At the PET-OMat-S (machine-learned potential) level, orthorhombic hafnium niobium vanadium oxide HfNbV2O8 [Pmmm, No. 47] (remark: doubtful: the cell and its end members may not have kept one structure) shows an energy of mixing from HfV3O8 and HfNb3O8 in the Pmmm structure of -67.44 meV/atom.